Formula  Symmetry  Theory  Remark  Energy of mixing ΔE_mix (reference states: La₄BiAs₂Te and La₄BiP₂Te, both in space group P2/m) [meV per atom]
monoclinic La₈Bi₂AsP₃Te₂  C2/m  r2SCAN+SOC  doubtful: it includes the strain energy of another functional's geometry  0.579